Computed values

zinc-blende copper(I) iodide
functional: r2SCAN
energy above competing phases: 22 meV/atom